{"formula": "gaseous TiCl4(NH3)", "case": "name: amminetetrachlorotitanium", "xc": "binary-encounter-Bethe (BEB) theory on Hartree-Fock orbitals with an ωB97M-V threshold", "remark": "not checked against measurements; Hartree-Fock's electronic state may differ from DFT's", "electron-impact TICS at 12 eV [Å²]": 0.277, "electron-impact TICS at 15 eV [Å²]": 2.05, "electron-impact TICS at 20 eV [Å²]": 6.42, "electron-impact TICS at 30 eV [Å²]": 12.3, "electron-impact TICS at 50 eV [Å²]": 17.1, "electron-impact TICS at 70 eV [Å²]": 18.0}
{"formula": "gaseous WO2(NH2)2", "case": "name: diamidodioxotungsten", "xc": "binary-encounter-Bethe (BEB) theory on Hartree-Fock orbitals with an ωB97M-V threshold", "remark": "not checked against measurements; Hartree-Fock's electronic state may differ from DFT's", "electron-impact TICS at 12 eV [Å²]": 0.207, "electron-impact TICS at 15 eV [Å²]": 0.926, "electron-impact TICS at 20 eV [Å²]": 3.04, "electron-impact TICS at 30 eV [Å²]": 6.59, "electron-impact TICS at 50 eV [Å²]": 9.91, "electron-impact TICS at 70 eV [Å²]": 11.0}
{"formula": "gaseous AuCl", "case": "name: gold monochloride", "xc": "binary-encounter-Bethe (BEB) theory on Hartree-Fock orbitals with an ωB97M-V threshold", "remark": "not checked against measurements; its ionization threshold is unsure; Hartree-Fock's electronic state may differ from DFT's", "electron-impact TICS at 12 eV [Å²]": 0.629, "electron-impact TICS at 15 eV [Å²]": 1.83, "electron-impact TICS at 20 eV [Å²]": 4.11, "electron-impact TICS at 30 eV [Å²]": 6.93, "electron-impact TICS at 50 eV [Å²]": 9.11, "electron-impact TICS at 70 eV [Å²]": 9.52}
{"formula": "gaseous SiCl3(OAc)", "case": "name: (acetato)trichlorosilane", "xc": "binary-encounter-Bethe (BEB) theory on Hartree-Fock orbitals with an ωB97M-V threshold", "remark": "not checked against measurements", "electron-impact TICS at 12 eV [Å²]": 0.136, "electron-impact TICS at 15 eV [Å²]": 1.19, "electron-impact TICS at 20 eV [Å²]": 4.78, "electron-impact TICS at 30 eV [Å²]": 10.6, "electron-impact TICS at 50 eV [Å²]": 15.9, "electron-impact TICS at 70 eV [Å²]": 17.3}
{"formula": "gaseous AlHBr2", "case": "name: dibromohydridoaluminium", "xc": "binary-encounter-Bethe (BEB) theory on Hartree-Fock orbitals with an ωB97M-V threshold", "remark": "not checked against measurements", "electron-impact TICS at 12 eV [Å²]": 0.234, "electron-impact TICS at 15 eV [Å²]": 2.04, "electron-impact TICS at 20 eV [Å²]": 5.09, "electron-impact TICS at 30 eV [Å²]": 8.58, "electron-impact TICS at 50 eV [Å²]": 10.8, "electron-impact TICS at 70 eV [Å²]": 10.9}
{"formula": "gaseous SnCl3I", "case": "name: trichloroiodotin", "xc": "binary-encounter-Bethe (BEB) theory on Hartree-Fock orbitals with an ωB97M-V threshold", "remark": "not checked against measurements", "electron-impact TICS at 12 eV [Å²]": 0.603, "electron-impact TICS at 15 eV [Å²]": 2.66, "electron-impact TICS at 20 eV [Å²]": 7.14, "electron-impact TICS at 30 eV [Å²]": 12.6, "electron-impact TICS at 50 eV [Å²]": 16.5, "electron-impact TICS at 70 eV [Å²]": 16.9}
{"formula": "gaseous SnCl3(NSi2H6)", "case": "name: trichloro(disilylamido)tin", "xc": "binary-encounter-Bethe (BEB) theory on Hartree-Fock orbitals with an ωB97M-V threshold", "remark": "not checked against measurements", "electron-impact TICS at 12 eV [Å²]": 0.256, "electron-impact TICS at 15 eV [Å²]": 2.02, "electron-impact TICS at 20 eV [Å²]": 7.32, "electron-impact TICS at 30 eV [Å²]": 14.7, "electron-impact TICS at 50 eV [Å²]": 20.3, "electron-impact TICS at 70 eV [Å²]": 21.2}
{"formula": "gaseous GeMe2Br2", "case": "name: dibromodimethylgermane", "xc": "binary-encounter-Bethe (BEB) theory on Hartree-Fock orbitals with an ωB97M-V threshold", "remark": "not checked against measurements", "electron-impact TICS at 12 eV [Å²]": 0.768, "electron-impact TICS at 15 eV [Å²]": 3.01, "electron-impact TICS at 20 eV [Å²]": 7.12, "electron-impact TICS at 30 eV [Å²]": 12.5, "electron-impact TICS at 50 eV [Å²]": 16.4, "electron-impact TICS at 70 eV [Å²]": 16.8}
{"formula": "gaseous SiCl3(NCO)", "case": "name: trichloro(isocyanato)silane", "xc": "binary-encounter-Bethe (BEB) theory on Hartree-Fock orbitals with an ωB97M-V threshold", "remark": "not checked against measurements", "electron-impact TICS at 12 eV [Å²]": 0.0310, "electron-impact TICS at 15 eV [Å²]": 0.936, "electron-impact TICS at 20 eV [Å²]": 4.00, "electron-impact TICS at 30 eV [Å²]": 8.90, "electron-impact TICS at 50 eV [Å²]": 13.3, "electron-impact TICS at 70 eV [Å²]": 14.5}
{"formula": "gaseous MgF(OH)", "case": "name: fluoro(hydroxo)magnesium", "xc": "binary-encounter-Bethe (BEB) theory on Hartree-Fock orbitals with an ωB97M-V threshold", "remark": "not checked against measurements", "electron-impact TICS at 12 eV [Å²]": 0.0912, "electron-impact TICS at 15 eV [Å²]": 0.518, "electron-impact TICS at 20 eV [Å²]": 1.56, "electron-impact TICS at 30 eV [Å²]": 3.18, "electron-impact TICS at 50 eV [Å²]": 4.66, "electron-impact TICS at 70 eV [Å²]": 5.16}
{"formula": "gaseous LaCl3(OMe2)", "case": "name: trichloro(dimethyl ether)lanthanum", "xc": "binary-encounter-Bethe (BEB) theory on Hartree-Fock orbitals with an ωB97M-V threshold", "remark": "not checked against measurements; Hartree-Fock's electronic state may differ from DFT's", "electron-impact TICS at 12 eV [Å²]": 0.525, "electron-impact TICS at 15 eV [Å²]": 3.38, "electron-impact TICS at 20 eV [Å²]": 8.11, "electron-impact TICS at 30 eV [Å²]": 14.5, "electron-impact TICS at 50 eV [Å²]": 20.1, "electron-impact TICS at 70 eV [Å²]": 21.2}
{"formula": "gaseous BH(OMe)2", "case": "name: dimethoxyborane", "xc": "binary-encounter-Bethe (BEB) theory on Hartree-Fock orbitals with an ωB97M-V threshold", "remark": "not checked against measurements", "electron-impact TICS at 12 eV [Å²]": 0.105, "electron-impact TICS at 15 eV [Å²]": 0.674, "electron-impact TICS at 20 eV [Å²]": 2.48, "electron-impact TICS at 30 eV [Å²]": 5.87, "electron-impact TICS at 50 eV [Å²]": 9.08, "electron-impact TICS at 70 eV [Å²]": 10.1}
{"formula": "gaseous GeF3", "case": "name: trifluorogermyl radical", "xc": "binary-encounter-Bethe (BEB) theory on Hartree-Fock orbitals with an ωB97M-V threshold", "remark": "not checked against measurements", "electron-impact TICS at 12 eV [Å²]": 0.0209, "electron-impact TICS at 15 eV [Å²]": 0.150, "electron-impact TICS at 20 eV [Å²]": 0.573, "electron-impact TICS at 30 eV [Å²]": 2.22, "electron-impact TICS at 50 eV [Å²]": 4.05, "electron-impact TICS at 70 eV [Å²]": 4.85}
{"formula": "gaseous Si(nPr)F3", "case": "name: trifluoro(propyl)silane", "xc": "binary-encounter-Bethe (BEB) theory on Hartree-Fock orbitals with an ωB97M-V threshold", "remark": "not checked against measurements", "electron-impact TICS at 12 eV [Å²]": 0.0222, "electron-impact TICS at 15 eV [Å²]": 0.480, "electron-impact TICS at 20 eV [Å²]": 2.33, "electron-impact TICS at 30 eV [Å²]": 6.40, "electron-impact TICS at 50 eV [Å²]": 10.5, "electron-impact TICS at 70 eV [Å²]": 11.9}
{"formula": "gaseous SbOF2", "case": "name: difluorooxoantimony", "xc": "binary-encounter-Bethe (BEB) theory on Hartree-Fock orbitals with an ωB97M-V threshold", "remark": "not checked against measurements", "electron-impact TICS at 12 eV [Å²]": 0.0156, "electron-impact TICS at 15 eV [Å²]": 0.257, "electron-impact TICS at 20 eV [Å²]": 1.10, "electron-impact TICS at 30 eV [Å²]": 3.12, "electron-impact TICS at 50 eV [Å²]": 5.18, "electron-impact TICS at 70 eV [Å²]": 5.98}
{"formula": "gaseous C2F5CH=CH2", "case": "name: 3,3,4,4,4-pentafluoro-1-butene", "xc": "binary-encounter-Bethe (BEB) theory on Hartree-Fock orbitals with an ωB97M-V threshold", "remark": "not checked against measurements", "electron-impact TICS at 12 eV [Å²]": 0.0781, "electron-impact TICS at 15 eV [Å²]": 0.413, "electron-impact TICS at 20 eV [Å²]": 1.44, "electron-impact TICS at 30 eV [Å²]": 4.72, "electron-impact TICS at 50 eV [Å²]": 8.72, "electron-impact TICS at 70 eV [Å²]": 10.4}